First-principles data

(010) monoclinic Mg2Zn3Al2 surface (space group C2/m), 10.2 Å film by HSE12 (remark: doubtful: it includes the strain energy of another functional's geometry) => surface energy 0.95 J/m²
hexagonal NbMoAlC (space group P63mc), Ti_Mo defect, 1 in 8 by r2SCAN => density of states within about 0.4 eV of the Fermi level 0.409 states/eV per atom
rhombohedral Zn2SnGeO6 (space group R3), In_Zn defect (site 2 of 2), 1 in 8 by r2SCAN => lattice constant a 5.202 Å, lattice constant c 13.71 Å, mean distance from the doped site to its 3 nearest neighbours 2.081 Å, change in volume per atom 2.926 %
tetragonal LaPtInGa2 (space group P4/nmm) by optB88-vdW (remark: doubtful: it includes the strain energy of another functional's geometry) => formation energy -0.75 eV per atom